DFT results

crystal  symmetry  case  method  remark  result
Sn3SiGe4  Amm2, No. 38  +1% biaxial strain parallel to (100)  GGA-PBEsol  -  frequency of the lowest Γ-point optical mode (negative values denote imaginary frequencies) 40.53 cm⁻¹
NaLuPoTe  R-3m, No. 166  (2,2) superlattice  r²SCAN  -  effective mass of electrons 0.45 m_e
SrCaRu2Ge2  P4mm, No. 99  -  r²SCAN  -  atomic volume 21.9 Å^3/atom
Cs2RbTlPd2S4  Cm, No. 8  -  GGA-PBEsol  -  Hill shear modulus 8.28 GPa; VRH Young's modulus 22.53 GPa; highest phonon frequency at q = 0 for the cell used in the calculation 320.6 cm⁻¹; energy relative to the composition-weighted average of CsRbPdS2 and CsTlPdS2 in their Imm2 forms -2.448 meV/atom; Voigt-Reuss-Hill Poisson ratio ν_VRH 0.361; polycrystalline longitudinal sound velocity 2.623 km/s
BaGeP2  I-42d  -  SevenNet-0 (machine-learned potential)  -  frequency of the lowest Γ-point optical mode (negative values denote imaginary frequencies) 42.72 cm⁻¹
TaRhCu4  F-43m  -  PET-OMat-S (machine-learned potential)  -  Hill shear modulus 75.34 GPa; VRH Young's modulus 198.9 GPa; second-order elastic constant C11 303.6 GPa; second-order elastic constant C12 124.2 GPa; second-order elastic constant C44 67.02 GPa; Voigt-Reuss-Hill Poisson ratio ν_VRH 0.320
AgIn2Sb  Cm  -  HISS  doubtful  average band velocity magnitude at E_F 9.608 10⁵ m/s
ZnSnF6  R-3  +1.5% biaxial strain in the (0001) plane  r²SCAN  -  computed bandgap energy 4.63 eV
BaNa2HfSe3S  Cm, No. 8  -  GGA-PBEsol  -  ρ 4.932 g/cm3; avg. NN distance r_NN 2.624 angstrom; cell length a 8.116 angstrom; b 11.07 angstrom; unit cell dimension c 6.015 angstrom; angle β between the conventional lattice vectors a and c 128.2 degrees
SrRu2GeAs  I4mm, No. 107  -  r²SCAN  -  bulk resistivity at room temperature 24.8 μΩ-cm
Hf2ZrSe4S2  Cm  -  GGA-PBEsol  doubtful  orientationally averaged electronic relative permittivity ε_r,∞ 13.77; directionally averaged long-wavelength refractive index 3.710
NiPd3Co4  C222, No. 21  -  r²SCAN  -  electronic density of states near the Fermi level (within about 0.2 eV) 0.749 states/eV per atom; spin polarization ratio near the Fermi energy -67.86 %; largest local spin magnetic moment μ_spin 2.124 μ_B
Cu2CdTiS2Se2  Fmm2  -  r²SCAN+rVV10  -  effective mass of electrons 0.85 m_e
Mg3Cd2O5  C2/m, No. 12  -  DD-r²SCANH  -  computed min. direct gap 4.476 eV
Pb5SSe2Te2  R-3m  -  GGA-PBEsol  -  atomic volume 29.7 Å^3/atom
Tl2O6BrCl  R3m  -  GGA-PBEsol  -  effective mass of electrons 0.85 m_e